Calculated properties

1. LaBO₃ (No. 62), temperature: 300: Boltzmann equation in PET-MAD, on a structure that the potential relaxed and DFT didn't fractional contribution of the wave-like channel to κph at T = 300 K from the BTE using a machine-learning potential (MLP) 9.73 %, four-phonon scattering fraction for heat-carrying phonons at 300 K (BTE, MLIP) 5.6 %, Λ at κ_cum/κL = 0.5 (MLP-based phonon BTE, 300 K) 12.7 nm, κph(300 K) along a from Boltzmann transport with a machine-learned force field 3.06 W/m-K, BTE-calculated LTC along the b axis at 300 K using a machine-learning force field (MLFF) 3.32 W/m-K, lattice thermal conductivity along the c axis at 300 K (BTE, MLIP) 3.65 W/m-K
2. Be₂PtS₃ (No. 115), temperature: 300: Boltzmann equation in PET-MAD, on a structure that the potential relaxed and DFT didn't fractional contribution of the wave-like channel to κph at T = 300 K from the BTE using a machine-learning potential (MLP) 0.33 %, four-phonon scattering fraction for heat-carrying phonons at 300 K (BTE, MLIP) 5.5 %, Λ at κ_cum/κL = 0.5 (MLP-based phonon BTE, 300 K) 101.5 nm, κph(300 K) along a from Boltzmann transport with a machine-learned force field 52.50 W/m-K, BTE-calculated LTC along the b axis at 300 K using a machine-learning force field (MLFF) 52.50 W/m-K, lattice thermal conductivity along the c axis at 300 K (BTE, MLIP) 9.68 W/m-K
3. Cs3GaSb2 (Immm), temperature: 300: Boltzmann equation in PET-MAD, on a structure that the potential relaxed and DFT didn't fractional contribution of the wave-like channel to κph at T = 300 K from the BTE using a machine-learning potential (MLP) 24.00 %, four-phonon scattering fraction for heat-carrying phonons at 300 K (BTE, MLIP) 20.0 %, Λ at κ_cum/κL = 0.5 (MLP-based phonon BTE, 300 K) 9.1 nm, κph(300 K) along a from Boltzmann transport with a machine-learned force field 0.31 W/m-K, BTE-calculated LTC along the b axis at 300 K using a machine-learning force field (MLFF) 0.32 W/m-K, lattice thermal conductivity along the c axis at 300 K (BTE, MLIP) 0.20 W/m-K
4. Sc₂Ti₂O₇ (No. 12), temperature: 300, grain: 20: Boltzmann equation in PET-MAD, on a structure that the potential relaxed and DFT didn't fractional contribution of the wave-like channel to κph at T = 300 K from the BTE using a machine-learning potential (MLP) 8.55 %, four-phonon scattering fraction for heat-carrying phonons at 300 K (BTE, MLIP) 10.4 %, Λ at κ_cum/κL = 0.5 (MLP-based phonon BTE, 300 K) 32.9 nm, κph(300 K) along a from Boltzmann transport with a machine-learned force field 7.08 W/m-K, BTE-calculated LTC along the b axis at 300 K using a machine-learning force field (MLFF) 6.27 W/m-K, lattice thermal conductivity along the c axis at 300 K (BTE, MLIP) 6.58 W/m-K
5. ZnSe (No. 136), temperature: 300: Boltzmann equation in PET-MAD, on a structure that the potential relaxed and DFT didn't fractional contribution of the wave-like channel to κph at T = 300 K from the BTE using a machine-learning potential (MLP) 1.52 %, four-phonon scattering fraction for heat-carrying phonons at 300 K (BTE, MLIP) 16.2 %, Λ at κ_cum/κL = 0.5 (MLP-based phonon BTE, 300 K) 61.6 nm, κph(300 K) along a from Boltzmann transport with a machine-learned force field 6.70 W/m-K, BTE-calculated LTC along the b axis at 300 K using a machine-learning force field (MLFF) 6.70 W/m-K, lattice thermal conductivity along the c axis at 300 K (BTE, MLIP) 9.90 W/m-K [lab value: ZnSe (F-43m): thermal conductivity 18 W/(m K) (polycrystal, CVD); ZnSe (sphalerite, F-43m): thermal conductivity 19 W/(m K)]
6. SrCu₁₀O₆ (No. 14), temperature: 300: Boltzmann equation in PET-MAD, on a structure that the potential relaxed and DFT didn't fractional contribution of the wave-like channel to κph at T = 300 K from the BTE using a machine-learning potential (MLP) 41.61 %, four-phonon scattering fraction for heat-carrying phonons at 300 K (BTE, MLIP) 14.1 %, Λ at κ_cum/κL = 0.5 (MLP-based phonon BTE, 300 K) 7.5 nm, κph(300 K) along a from Boltzmann transport with a machine-learned force field 1.25 W/m-K, BTE-calculated LTC along the b axis at 300 K using a machine-learning force field (MLFF) 0.98 W/m-K, lattice thermal conductivity along the c axis at 300 K (BTE, MLIP) 1.01 W/m-K
7. ordered LuI₀.₅Br₂.₅ (No. 9), temperature: 300: Boltzmann equation in PET-MAD, on a structure that the potential relaxed and DFT didn't fractional contribution of the wave-like channel to κph at T = 300 K from the BTE using a machine-learning potential (MLP) 13.71 %, four-phonon scattering fraction for heat-carrying phonons at 300 K (BTE, MLIP) 17.1 %, Λ at κ_cum/κL = 0.5 (MLP-based phonon BTE, 300 K) 17.0 nm, κph(300 K) along a from Boltzmann transport with a machine-learned force field 0.42 W/m-K, BTE-calculated LTC along the b axis at 300 K using a machine-learning force field (MLFF) 0.66 W/m-K, lattice thermal conductivity along the c axis at 300 K (BTE, MLIP) 0.93 W/m-K
8. WO₃ (No. 173), temperature: 300: Boltzmann equation in PET-MAD, on a structure that the potential relaxed and DFT didn't fractional contribution of the wave-like channel to κph at T = 300 K from the BTE using a machine-learning potential (MLP) 15.17 %, four-phonon scattering fraction for heat-carrying phonons at 300 K (BTE, MLIP) 7.7 %, Λ at κ_cum/κL = 0.5 (MLP-based phonon BTE, 300 K) 7.4 nm, κph(300 K) along a from Boltzmann transport with a machine-learned force field 3.09 W/m-K, BTE-calculated LTC along the b axis at 300 K using a machine-learning force field (MLFF) 3.09 W/m-K, lattice thermal conductivity along the c axis at 300 K (BTE, MLIP) 7.51 W/m-K
9. SrW₆Br₆Cl₈ (No. 148), temperature: 300: Boltzmann equation in PET-OMat, on a structure that the potential relaxed and DFT didn't fractional contribution of the wave-like channel to κph at T = 300 K from the BTE using a machine-learning potential (MLP) 26.83 %, four-phonon scattering fraction for heat-carrying phonons at 300 K (BTE, MLIP) 18.5 %, Λ at κ_cum/κL = 0.5 (MLP-based phonon BTE, 300 K) 15.6 nm, κph(300 K) along a from Boltzmann transport with a machine-learned force field 0.42 W/m-K, BTE-calculated LTC along the b axis at 300 K using a machine-learning force field (MLFF) 0.42 W/m-K, lattice thermal conductivity along the c axis at 300 K (BTE, MLIP) 0.43 W/m-K
10. VF₂ (No. 62), temperature: 300: Boltzmann equation in PET-OMat, on a structure that the potential relaxed and DFT didn't fractional contribution of the wave-like channel to κph at T = 300 K from the BTE using a machine-learning potential (MLP) 4.00 %, four-phonon scattering fraction for heat-carrying phonons at 300 K (BTE, MLIP) 9.0 %, Λ at κ_cum/κL = 0.5 (MLP-based phonon BTE, 300 K) 24.6 nm, κph(300 K) along a from Boltzmann transport with a machine-learned force field 7.01 W/m-K, BTE-calculated LTC along the b axis at 300 K using a machine-learning force field (MLFF) 5.74 W/m-K, lattice thermal conductivity along the c axis at 300 K (BTE, MLIP) 21.80 W/m-K
11. TlSrMg2CdV3O12 (C2/c), temperature: 300: Boltzmann equation in PET-MAD, on a structure that the potential relaxed and DFT didn't fractional contribution of the wave-like channel to κph at T = 300 K from the BTE using a machine-learning potential (MLP) 44.91 %, four-phonon scattering fraction for heat-carrying phonons at 300 K (BTE, MLIP) 13.0 %, Λ at κ_cum/κL = 0.5 (MLP-based phonon BTE, 300 K) 3.4 nm, κph(300 K) along a from Boltzmann transport with a machine-learned force field 1.17 W/m-K, BTE-calculated LTC along the b axis at 300 K using a machine-learning force field (MLFF) 1.02 W/m-K, lattice thermal conductivity along the c axis at 300 K (BTE, MLIP) 1.49 W/m-K
12. Li2NiO3 (C2/m), temperature: 300: Boltzmann equation in PET-MAD, on a structure that the potential relaxed and DFT didn't fractional contribution of the wave-like channel to κph at T = 300 K from the BTE using a machine-learning potential (MLP) 4.70 %, four-phonon scattering fraction for heat-carrying phonons at 300 K (BTE, MLIP) 11.0 %, Λ at κ_cum/κL = 0.5 (MLP-based phonon BTE, 300 K) 26.7 nm, κph(300 K) along a from Boltzmann transport with a machine-learned force field 14.67 W/m-K, BTE-calculated LTC along the b axis at 300 K using a machine-learning force field (MLFF) 13.21 W/m-K, lattice thermal conductivity along the c axis at 300 K (BTE, MLIP) 7.61 W/m-K
13. NaCa₂YO₄ (No. 119), temperature: 300: Boltzmann equation in PET-MAD, on a structure that the potential relaxed and DFT didn't fractional contribution of the wave-like channel to κph at T = 300 K from the BTE using a machine-learning potential (MLP) 4.04 %, four-phonon scattering fraction for heat-carrying phonons at 300 K (BTE, MLIP) 9.0 %, Λ at κ_cum/κL = 0.5 (MLP-based phonon BTE, 300 K) 83.0 nm, κph(300 K) along a from Boltzmann transport with a machine-learned force field 10.53 W/m-K, BTE-calculated LTC along the b axis at 300 K using a machine-learning force field (MLFF) 10.53 W/m-K, lattice thermal conductivity along the c axis at 300 K (BTE, MLIP) 8.43 W/m-K
14. CuInO2 (R-3m), temperature: 300: Boltzmann equation in PET-MAD, on a structure that the potential relaxed and DFT didn't fractional contribution of the wave-like channel to κph at T = 300 K from the BTE using a machine-learning potential (MLP) 0.64 %, four-phonon scattering fraction for heat-carrying phonons at 300 K (BTE, MLIP) 8.4 %, Λ at κ_cum/κL = 0.5 (MLP-based phonon BTE, 300 K) 66.0 nm, κph(300 K) along a from Boltzmann transport with a machine-learned force field 14.60 W/m-K, BTE-calculated LTC along the b axis at 300 K using a machine-learning force field (MLFF) 14.60 W/m-K, lattice thermal conductivity along the c axis at 300 K (BTE, MLIP) 24.61 W/m-K
15. Y₂WN₄ (No. 62), temperature: 300: Boltzmann equation in PET-MAD, on a structure that the potential relaxed and DFT didn't fractional contribution of the wave-like channel to κph at T = 300 K from the BTE using a machine-learning potential (MLP) 2.70 %, four-phonon scattering fraction for heat-carrying phonons at 300 K (BTE, MLIP) 3.1 %, Λ at κ_cum/κL = 0.5 (MLP-based phonon BTE, 300 K) 84.7 nm, κph(300 K) along a from Boltzmann transport with a machine-learned force field 6.66 W/m-K, BTE-calculated LTC along the b axis at 300 K using a machine-learning force field (MLFF) 10.89 W/m-K, lattice thermal conductivity along the c axis at 300 K (BTE, MLIP) 11.02 W/m-K
16. Ca₂Sn₃O₈ (No. 166), temperature: 300: Boltzmann equation in PET-MAD, on a structure that the potential relaxed and DFT didn't fractional contribution of the wave-like channel to κph at T = 300 K from the BTE using a machine-learning potential (MLP) 2.27 %, four-phonon scattering fraction for heat-carrying phonons at 300 K (BTE, MLIP) 2.4 %, Λ at κ_cum/κL = 0.5 (MLP-based phonon BTE, 300 K) 67.2 nm, κph(300 K) along a from Boltzmann transport with a machine-learned force field 17.63 W/m-K, BTE-calculated LTC along the b axis at 300 K using a machine-learning force field (MLFF) 17.63 W/m-K, lattice thermal conductivity along the c axis at 300 K (BTE, MLIP) 9.99 W/m-K